DFT results

According to DFT (r2SCAN), the Sb_{S} defect (site 6 of 8) in Ta2WVS8 (No. 156) (1 in 24) (remark: doubtful: it includes the strain energy of another functional's geometry) has a substitution energy of 2.71 eV.
According to AM05, Co5Pd(1 1 0) (No. 123) (3.6 Å film) has a net moment of 1.57 μB/atom.